r2SCAN+rVV10 gives VCp2 adsorbed on α-cristobalite SiO2(101) with 4.9 single silanols per nm² (coverage 0.61 per nm², intact) a surface deformation energy of 0.14 eV, an adsorbate deformation energy of 0.01 eV, an interaction energy of the strained adsorbate and surface in the distortion/interaction analysis of -0.86 eV and an E_ads,nl (nonlocal dispersion part of the adsorption energy) of -0.37 eV.